| crystal | symmetry | case | theory | remark | density of states N(E) averaged over approximately E_F ± 0.4 eV [states/eV per atom] |
|---|---|---|---|---|---|
| CaFeCoC2 | I-4m2 | Sr substituting for Ca, 1 in 5 | GGA-PBEsol | - | 0.424 |
| Mg15Sb | P-6m2 | - | MN15-L | - | 0.365 |
| zirconium mononitride (ZrN) | #139 | neutral boron at an interstitial site, under +1.6% of biaxial strain in the (001) plane, 32-atom cell | optB88-vdW | - | 0.292 |
| Mo5RuPtAl | #25 | nickel-on-platinum substitution, 1 in 4 | WC | - | 0.643 |
| silicon monotelluride (SiTe) | #166 | - | r²SCAN+rVV10 | doubtful | 0.232 |
| cubic Laves phase TiCo2 | - | barium-on-titanium substitution, 1 in 8 | LDA | - | 1.357 |
| La2Ni4InGa3 | #115 | neutral lanthanum-on-gallium antisite (4-fold site), 30-atom cell | GGA-PBEsol | - | 0.743 |
| Mo4Pd5Pt3 | #5 | - | TPSS | - | 0.646 |